DFT results

PET-OMat-S (machine-learned potential) predicts that the (100) CaRuB surface (space group P4/nmm, no. 129) (film 9.9 angstroms in thickness) has a surface energy σ of 1.22 J/m2.
PBEsol+DMFT predicts that the (010) Li3SbNi2O6 surface (space group C2/m, no. 12) (film 8.9 angstroms in thickness) has a max. long-lived d moment (PM state) of 1.882 Bohr magnetons and a max. d-shell μ_inst of 1.915 Bohr magnetons.
DFT-PBEsol predicts that the (100) Hf2TaMoSi2 surface (space group Pmn2_1, no. 31) (film 3.5 angstroms in thickness) has a surface energy σ of 2.71 J/m2.
DFT-HSE06 predicts that In substituting for Tl in YbPdTl (space group P31m) (1 in 9) has an electronic density of states near the Fermi level (within about 0.4 eV) of 0.409 states/eV per atom.
GAM gives the point defect Sb_Pb (next to 5 S and 1 Se) in Pb3S2Se (space group P4/mmm, no. 123) (1 in every 12 substituted) (remark: doubtful: it includes the strain energy of another functional's geometry) an energy of substitution of 1.22 eV.
PET-OMAD-S (machine-learned potential) gives the point defect V_Zn× (8-fold site) in CaCu2Zn9 (space group P6/mmm, no. 191) (36-atom supercell, referenced to the pure elements) an energy of formation of 0.96 eV.
SOGGA gives a neutral Au vacancy in SrAu3Ag2 (space group P6/mmm) (36-atom cell, from the pure elements) (remark: doubtful) an energy of formation of 1.25 eV.
EAM (force field) gives Co2PdNi (space group P-6m2, no. 187) a lowest optical phonon frequency at Γ (imaginary shown as negative) of 79.44 1/cm.
DFT-PBEsol gives Rb2TeBr3ClI2 (space group Cm) (remark: doubtful) a m_e* of 0.48 m_0.
SevenNet-l3i5 (machine-learned potential) gives Ag substituting for Rh (next to 8 Rh and 4 V) in VRh6Ga (space group P4/mmm) (1 in 24) an energy of substitution of 0.96 eV.
DFT-HSE06 gives CaLaFe2O6 (space group R32, no. 155) an electronic density of states near the Fermi level (within about 0.4 eV) of 0.089 states/eV per atom, a spin polarization near E_F of 100 % and a maximum site-projected spin moment of 3.911 Bohr magnetons.
DFT-HSE06 predicts that the point defect Ga_Au (next to 2 In, 4 Mg and 3 Y) in Mg2Y3Au3In (space group Cm, no. 8) (1 in every 9 substituted) has an electronic density of states near the Fermi level (within about 0.4 eV) of 0.483 states/eV per atom.
evGW@r2SCAN predicts that the point defect Sb_Ti in MgZrTiO5 (space group Cmc2_1, no. 36) (1 in every 6 substituted) has a calculated widest band gap in the vicinity of the Fermi level of 3.272 eV and a calculated HOMO-LUMO gap of 2.104 eV.
DFT-r2SCAN predicts that a neutral Ga-on-Pd antisite (site 1 of 5) in Pd12GaSb3 (space group P4/mmm) (32-atom cell, from the pure elements) has an energy of formation of -0.08 eV.
BEEF-vdW predicts that the (100) surface of RaPo3 (space group P4/mbm) (4.1 Å film) (remark: doubtful: it includes the strain energy of another functional's geometry) has a surface energy σ of 0.33 J/m2.
HSEsol predicts that Hf3PdNi2Al3 (space group P-62m, no. 189) has an electronic density of states near the Fermi level (within about 0.4 eV) of 0.289 states/eV per atom.
HSEsol predicts that CaFe2SiP (space group I4mm, no. 107) has an electronic density of states near the Fermi level (within about 0.4 eV) of 0.491 states/eV per atom.
r2SCAN+rVV10 gives the point defect V_Co× in ZrCo3Ni3Ge6 (space group P31m, no. 157) (39-atom supercell) an electronic density of states near the Fermi level (within about 0.4 eV) of 0.612 states/eV per atom.
DFT-HSE06 predicts that the (10-10) surface of ScPd6Sn2 (space group P-62m) (19.4 Å film) has a calculated band gap E_g of 0.00 eV.
PBEsol+D3 gives an atomically thin sheet of La2GeI2 (space group P-3m1, no. 164) (thickness 1 layer) (remark: doubtful) a harmonic mean of the directional hole effective masses of 0.616 m_0.
DFT-PBEsol gives the (001) CrGe2 surface (space group Pnma, no. 62) (film 12.3 angstroms in thickness) a magnetization M of 0.30 μB per atom.
PET-MAD-S 1.6 (machine-learned potential) gives Ag2HgSiS3Te (space group Cm, no. 8) a shear modulus (VRH average) of 15.68 GPa, an E_VRH of 42.32 GPa, a Poisson's ratio (Voigt–Reuss–Hill average) of 0.349, a longitudinal sound speed in the polycrystalline material of 3.439 km s⁻¹, a speed of sound (shear waves, polycrystal) of 1.655 km s⁻¹ and a Debye temperature from elastic constants of 191.4 K.
v2-sregTM gives the point defect Sc_Ti in TiCu2 (space group Fd-3m, no. 227) (1 in every 8 substituted) an electronic density of states near the Fermi level (within about 0.4 eV) of 1.054 states/eV per atom, a spin polarization near E_F of 29.33 %, a M_tot per cell of 11.87 Bohr magnetons and a maximum site-projected spin moment of 1.095 Bohr magnetons.
DFT (LDA) gives the (110) ordered W1.5Mo0.5Cr surface (space group P4/mmm, no. 123) (film 8.6 angstroms in thickness) an electronic density of states near the Fermi level (within about 0.2 eV) of 0.936 states/eV per atom.